When N on O's site in Ag4SiO4 (space group P42/n) is calculated with r²SCAN with HSE06 band edges (remark: further charges may be stable), the transition level above valence band (0/-1) is 1.29 eV and the transition level below conduction band (0/-1) is 0.56 eV.